DFT results

When polar orthorhombic (Pca21) Hf0.5Zr0.5O2 with Ca on 6.25% of the cation sites and Nb on 12.5% of the cation sites (stress-free, one quasi-random Hf13Zr13Nb4Ca2O64 cell, lowest unconstrained path found for polarization reversal in 32 formula units) is calculated with HSE06 on r2SCAN+rVV10 geometries (remark: not checked against measurements), the polarization switching barrier is 31.1 meV per formula unit.
We ran DFT-r2SCAN on wurtzite Al0.67Sc0.33N with Lu on 2.08% of the cation sites (stress-free, one quasi-random Al31Sc16LuN48 cell, lowest unconstrained path found for polarization reversal in 48 formula units) (remark: not checked against measurements) and found that its polarization switching barrier is 61.9 meV per formula unit.
We ran r2SCAN+rVV10 on polar orthorhombic (Pca21) Hf0.5Zr0.5O2 with Sc on 6.25% of the cation sites, compensating vacancies on 1.56% of the O sites and uncompensated vacancies on 3.12% of the O sites (stress-free, one quasi-random Hf15Zr15Sc2O61 cell, uniform polarization reversal with oxygen crossing the cation planes, through Pbcm) (remark: not checked against measurements) and found that its polarization switching barrier is 145.7 meV per formula unit, its energy of the polarization-reversed state with respect to the starting state, for a fixed dopant arrangement is 16.3 meV per formula unit and its spontaneous polarisation along c, taken as half the switched charge is 66.5 μC cm⁻².
When polar orthorhombic (Pca21) Hf0.5Zr0.5O2 with Y on 6.25% of the cation sites and compensating vacancies on 1.56% of the O sites ((111) film at +3% biaxial strain, one quasi-random Hf15Zr15Y2O63 cell, uniform polarization reversal with oxygen crossing the cation planes, through Pbcm) is calculated with DFT-PBEsol (remark: not checked against measurements), the polarization switching barrier is 169.1 meV per formula unit, the energy of the polarization-reversed state with respect to the starting state, for a fixed dopant arrangement is -5.9 meV per formula unit and the spontaneous polarisation along c, taken as half the switched charge is 74.0 μC cm⁻².
When Y,Sc-codoped polar orthorhombic (Pca2_1) HfO2 with Y on 3.12% and Sc on 3.12% of the cation sites and compensating vacancies on 1.56% of the O sites (stress-free, one quasi-random Hf30YScO63 cell, uniform polarization reversal through the tetragonal structure) is calculated with r2SCAN+rVV10 (remark: not checked against measurements), the polarization switching barrier is 66.3 meV per formula unit, the energy of the polarization-reversed state with respect to the starting state, for a fixed dopant arrangement is 10.0 meV per formula unit and the spontaneous polarisation along c, taken as half the switched charge is 49.8 μC cm⁻².
We ran r2SCAN+rVV10 on HfO2 in the polar orthorhombic Pca2_1 structure doped with Si at 6.25% of cation sites and containing uncompensated O vacancies at 3.12% of O sites (stress-free, one quasi-random Hf30Si2O62 cell, uniform polarization reversal with the polar and spacer layers swapping roles) (remark: not checked against measurements) and found that its polarization switching barrier is 66.4 meV per formula unit, its energy of the polarization-reversed state with respect to the starting state, for a fixed dopant arrangement is 51.4 meV per formula unit and its spontaneous polarisation along c, taken as half the switched charge is 42.5 μC cm⁻².
When the polar Pca2₁ phase of HfO2 with 6.25 cat.% Sn (stress-free, one quasi-random Hf30Sn2O64 cell, uniform polarization reversal through the tetragonal structure) is calculated with DFT (LDA) (remark: not checked against measurements), the polarization switching barrier is 73.0 meV per formula unit, the energy of the polarization-reversed state with respect to the starting state, for a fixed dopant arrangement is 0.5 meV per formula unit and the spontaneous polarisation along c, taken as half the switched charge is 55.6 μC cm⁻².
When polar orthorhombic (Pca21) ZrO2 with Cd on 6.25% of the cation sites and compensating vacancies on 3.12% of the O sites (stress-free, one quasi-random Zr30Cd2O62 cell, uniform polarization reversal with the polar and spacer layers swapping roles) is calculated with DFT-PBEsol (remark: not checked against measurements), the polarization switching barrier is 49.2 meV per formula unit, the energy of the polarization-reversed state with respect to the starting state, for a fixed dopant arrangement is 40.1 meV per formula unit and the spontaneous polarisation along c, taken as half the switched charge is 48.6 μC cm⁻².